DFT results

compound	space group	case	theory	remark	result
Ca1 O6 Sn1 Sr1 Ti1	Pmmm, #47	-	MACE-MPA-0 (machine-learned potential)	doubtful: the cell and its end members may not have kept one structure	ΔE_mix vs. P4/mmm Sr2TiSnO6 and P4/mmm Ca2TiSnO6 -0.852 meV atom⁻¹
β1-NiZn(110) surface	P4/mmm, #123	9.4 Å film	r²SCAN	-	mean nearest-neighbour distance 2.455 Å; film thickness t from the outermost nuclear positions 7.791 Å; closest atom–atom distance 2.411 Å